Task: estimate the r2SCAN+rVV10 result for P-4m2 CdZnTe2(100) [zincblende (110)] on I-42d AgInTe2(110) (remark: not checked against measurements).
Answer: valence band step from AgInTe2 to CdZnTe2 -0.22 eV and conduction band step from AgInTe2 to CdZnTe2 0.51 eV

Task: estimate the r2SCAN+rVV10 with dielectric-dependent hybrid r2SCAN band edges result for InSb(110) (F-43m)/AgInTe2(110) (I-42d) (remark: not checked against measurements).
Answer: valence band step from AgInTe2 to InSb 0.50 eV and conduction band step from AgInTe2 to InSb -0.35 eV

Q: What does r2SCAN+rVV10 with HSE06 band edges give for Pbam PbZrO3(001) on P4/nmm LaOF(100)?
A: The valence band step from LaOF to PbZrO3 is 1.20 eV and the conduction band step from LaOF to PbZrO3 is -1.66 eV.

Q: What does r2SCAN+rVV10 with HSE06 band edges give for F-43m AlAs(100) on C2/c NdB3O6(10-1) (remark: 4f levels left out)?
A: The valence band step from NdB3O6 to AlAs is 3.92 eV and the conduction band step from NdB3O6 to AlAs is -1.54 eV.

Q: What does r2SCAN+rVV10 with HSE06 band edges give for SiO2(100) (P41212)/CdSnP2(110) (I-42d)?
A: The valence band step from CdSnP2 to SiO2 is -2.93 eV and the conduction band step from CdSnP2 to SiO2 is 3.42 eV.

Q: What does r2SCAN+rVV10 with dielectric-dependent hybrid r2SCAN band edges give for GaP(110) (F-43m)/AgGaS2(110) (I-42d) (remark: this method missed its lab check)?
A: The valence band step from AgGaS2 to GaP is 0.74 eV and the conduction band step from AgGaS2 to GaP is 0.39 eV.

Q: What does r2SCAN+rVV10 with HSE06 band edges give for CsPbBr3(100) (Pm-3m)/Cs2HgO2(001) (I4/mmm)?
A: The valence band step from Cs2HgO2 to CsPbBr3 is 1.63 eV.

Q: What does r2SCAN+rVV10 with HSE06 band edges give for LaCuO2(01-12) (R-3m)/Cu2ZnSiS4(010) (Pmn21)?
A: The valence band step from Cu2ZnSiS4 to LaCuO2 is -0.70 eV and the conduction band step from Cu2ZnSiS4 to LaCuO2 is 0.41 eV.

Q: What does r2SCAN+rVV10 with HSE06 band edges give for P-4m2 CdZnTe2(001) [zincblende (100)] on F-43m AlSb(100), fit 2 (remark: not checked against measurements)?
A: The valence band step from AlSb to CdZnTe2 is -0.06 eV and the conduction band step from AlSb to CdZnTe2 is -0.09 eV.

Task: estimate the r2SCAN+rVV10 with HSE06 band edges result for SnF3(100) (Fm-3m)/CsF(100) (Fm-3m).
Answer: valence band step from CsF to SnF3 2.28 eV and conduction band step from CsF to SnF3 -1.10 eV

Q: What does r2SCAN+rVV10 with HSE06 band edges give for Al2TiO5(011) (Cmcm)/AgInS2(110) (I-42d)?
A: The valence band step from AgInS2 to Al2TiO5 is -2.06 eV and the conduction band step from AgInS2 to Al2TiO5 is 1.20 eV.

Task: estimate the r2SCAN+rVV10 with HSE06 band edges result for AlGa3N4(010) (Cm) [wurtzite (11-20)]/Xe(111) (Fm-3m).
Answer: valence band step from Xe to AlGa3N4 1.84 eV and conduction band step from Xe to AlGa3N4 -1.39 eV

Q: What does r2SCAN+rVV10 with HSE06 band edges give for Pna21 MgSiN2(100) on R-3 Y6WO12(01-12)?
A: The valence band step from Y6WO12 to MgSiN2 is 1.69 eV and the conduction band step from Y6WO12 to MgSiN2 is 2.86 eV.

Task: estimate the r2SCAN+rVV10 result for I-42d CuGaTe2(110) on F-43m CdSe(110).
Answer: valence band step from CdSe to CuGaTe2 1.26 eV

Q: What does r2SCAN+rVV10 with dielectric-dependent hybrid r2SCAN band edges give for CuBr(110) (F-43m)/AlInAs2(100) (P-4m2) [zincblende (110)] (remark: not checked against measurements)?
A: The valence band step from AlInAs2 to CuBr is -0.78 eV and the conduction band step from AlInAs2 to CuBr is 0.31 eV.

Task: estimate the r2SCAN+rVV10 with HSE06 band edges result for BN(0001) (P63/mmc)/YF3(010) (Pnma).
Answer: valence band step from YF3 to BN 3.90 eV and conduction band step from YF3 to BN -0.90 eV

Task: estimate the r2SCAN+rVV10 with HSE06 band edges result for Ag2GeO3(001) (P212121)/CsCl(110) (Pm-3m).
Answer: valence band step from CsCl to Ag2GeO3 1.94 eV and conduction band step from CsCl to Ag2GeO3 -3.41 eV

Task: estimate the r2SCAN+rVV10 with HSE06 band edges result for Mg3P2(110) (Ia-3)/InP(110) (F-43m).
Answer: valence band step from InP to Mg3P2 -0.48 eV and conduction band step from InP to Mg3P2 0.37 eV

Q: What does r2SCAN+rVV10 with HSE06 band edges give for InGaAs2(100) (P-4m2) [zincblende (110)]/AgInSe2(110) (I-42d) (remark: not checked against measurements)?
A: The valence band step from AgInSe2 to InGaAs2 is 0.55 eV and the conduction band step from AgInSe2 to InGaAs2 is 0.22 eV.

Q: What does r2SCAN+rVV10 with HSE06 band edges give for GaSe(0001) (P63/mmc)/K2S(111) (Fm-3m)?
A: The valence band step from K2S to GaSe is -0.60 eV and the conduction band step from K2S to GaSe is -2.16 eV.

Task: estimate the r2SCAN+rVV10 with HSE06 band edges result for BaTiO3(110) (P4mm)/Ca3PN(110) (Pm-3m).
Answer: valence band step from Ca3PN to BaTiO3 -3.39 eV and conduction band step from Ca3PN to BaTiO3 -1.72 eV

Q: What does r2SCAN+rVV10 with HSE06 band edges give for ScPtSb(110) (F-43m)/Si(110) (Fd-3m)?
A: The valence band step from Si to ScPtSb is 0.68 eV and the conduction band step from Si to ScPtSb is 0.34 eV.

Task: estimate the r2SCAN+rVV10 with HSE06 band edges result for SnO(001) (P4/nmm)/SrS(100) (Fm-3m).
Answer: valence band step from SrS to SnO 0.98 eV and conduction band step from SrS to SnO -2.19 eV

Task: estimate the r2SCAN+rVV10 result for P-4m2 InGaAs2(100) [zincblende (110)] on F-43m InP(110) (remark: not checked against measurements).
Answer: valence band step from InP to InGaAs2 0.44 eV and conduction band step from InP to InGaAs2 -0.38 eV

Q: What does r2SCAN+rVV10 with HSE06 band edges give for LaAlO3(110) (Pm-3m)/CaMnO3(001) (Pnma)?
A: The valence band step from CaMnO3 to LaAlO3 is 0.20 eV and the conduction band step from CaMnO3 to LaAlO3 is 3.16 eV.

Q: What does r2SCAN+rVV10 with HSE06 band edges give for SnSe(010) (Cmcm)/CuSbS2(001) (Pnma)?
A: The valence band step from CuSbS2 to SnSe is 0.45 eV and the conduction band step from CuSbS2 to SnSe is -0.70 eV.

Q: What does r2SCAN+rVV10 with HSE06 band edges give for ZnSiAs2(110) (I-42d)/AlGaAs2(112) (P-4m2) [zincblende (110)], fit 3 (remark: not checked against measurements)?
A: The valence band step from AlGaAs2 to ZnSiAs2 is 0.13 eV and the conduction band step from AlGaAs2 to ZnSiAs2 is 0.08 eV.

Q: What does DFT-HSE06 give for CdS(110) (F-43m)/InAs(110) (F-43m)?
A: The valence band step from InAs to CdS is -1.35 eV.

Q: What does DFT-HSE06 give for F-43m InAs(110) on I-42d CuAlTe2(110)?
A: The valence band step from CuAlTe2 to InAs is -0.04 eV.

Q: What does r2SCAN+rVV10 with HSE06 band edges give for In4Sn3O12(100) (P-1)/CaCO3(21-34) (R-3c)?
A: The valence band step from CaCO3 to In4Sn3O12 is 0.36 eV and the conduction band step from CaCO3 to In4Sn3O12 is -3.99 eV.

Q: What does r2SCAN+rVV10 with HSE06 band edges give for YF3(010) (Pnma)/SrBi2O4(100) (C2/m)?
A: The valence band step from SrBi2O4 to YF3 is -5.45 eV and the conduction band step from SrBi2O4 to YF3 is 1.33 eV.

Task: estimate the r2SCAN+rVV10 with HSE06 band edges result for Si2CN4(100) (Aea2)/FeP2(010) (Pnnm).
Answer: valence band step from FeP2 to Si2CN4 -0.51 eV and conduction band step from FeP2 to Si2CN4 3.64 eV